Computed values

With r²SCAN+rVV10, we obtain for Ag2S3 (space group Fdd2) a flatness of the equilibrium crystal habit of 1.11.